r²SCAN predicts that F segregant at the Ti-terminated Rh(111)/TiN(111) coincidence interface (most open Rh site substituted (one solute per 1.00 nm²), 16:13 commensurate cells, misorientation 13.9°, TiN strains -0.4% and -0.4%) (remark: not checked against measurements; an idealized interface, with no sites tried inside the TiN; the solute relaxes over 1 Å off that site) has a ΔE_seg (bulk Rh substitutional reference, negative = exothermic segregation) of -1.91 eV. PBE0-D3(BJ)//ωB97X-D3(BJ) predicts that the TeOF⁺ + F + 2e⁻ channel in electron ionization of gaseous TeOF2 (remark: not checked against measurements) has a thermodynamic threshold (T = 0 K) of 13.48 eV. HSE06 on r2SCAN+rVV10 geometries gives brookite TiO2 with 6 Ti replaced by Sn in a cell of 8 formula units (disorder modeled by one quasirandom supercell at zero stress) (remark: the same calculation in r2SCAN+rVV10 missed its lab check; these methods wrongly put other TiO2 phases below rutile; the brookite cell's phonons weren't tested) an energy relative to rutile of 99.8 meV per formula unit. r2SCAN + a Boltzmann size-effect model predicts that cubic Laves phase Al2Lu (Fd-3m) (averaged over orientations, single crystal with fully diffuse surfaces) (remark: not checked against measurements; its bulk resistivity comes from a calculation that missed its lab check) has a line resistivity at 295 K (5 nm CD, aspect ratio 1) of 49.6 μΩ·cm, a line resistivity at 295 K (10 nm CD, aspect ratio 1) of 34.9 μΩ·cm, a line resistivity at 295 K (20 nm CD, aspect ratio 1) of 27.4 μΩ·cm and a line resistivity at 295 K (50 nm CD, aspect ratio 1) of 23.1 μΩ·cm. optB88-vdW//rev-vdW-DF2 gives chd adsorbed on Si-terminated C49-TiSi2(021) (axes a < c < b) (chd: 1,3-cyclohexadiene) (remark: the same calculation in rev-vdW-DF2 missed its lab check) an adsorption energy E_ads (negative = bound) of -1.32 eV and a formation energy ΔE_f with respect to gaseous CH4 and H2 of 5.18 eV. rev-vdW-DF2 predicts that CH2CC on Co/Si-terminated CoSi(100) has an adsorbate net charge from Bader charge analysis of -1.20 e, an adsorption-induced work function change at a coverage of one adsorbate per 1.17 nm² of -0.08 eV and a top harmonic vibrational frequency of the adsorbed species of 3067 cm⁻¹. scalar-relativistic r2SCAN predicts that a free pair of neutral sulfur and niobium atoms (spin-polarized (unrestricted), lowest state found) has an expectation value of the S² operator with the atoms 1.1 Å apart of 0.76, an expectation value of the S² operator with the atoms 1.2 Å apart of 1.76, an expectation value of the S² operator with the atoms 1.3 Å apart of 3.76, an expectation value of the S² operator with the atoms 1.4 Å apart of 3.76, an expectation value of the S² operator with the atoms 1.5 Å apart of 3.76 and an expectation value of the S² operator with the atoms 1.6 Å apart of 3.76. r²SCAN gives a Ga atom (neighbours O at 1.84, 1.85 and 1.90 Å; H at 1.53 Å; nearest metal Ga at 2.83 Å; 1.53 Å from the defect) at an O vacancy holding one H (charge -1; as H on metal; the missing O was bonded to 3 Ga; nearest metals Ga at 1.6 Å, Ga at 1.8 Å, Ga at 2.1 Å, Ga at 3.4 Å and Ga at 3.6 Å) in amorphous oxide with a metal composition of In:Ga:Zn = 1:3:2 (remark: not checked against measurements; a learned potential made the glass; metals trap two of the electrons, and in HSE06 such forms are almost never as stable as charge +1; without the cell's charged background, about 0.2 eV higher per unit of positive charge; with the core hole its sign may differ) an initial-state contribution to the Ga 1s binding energy shift from the average over Ga atoms in the defect-free film of -0.40 eV and an initial-state contribution to the Ga 1s binding energy shift, referenced to the same atom with no defect present of -0.48 eV.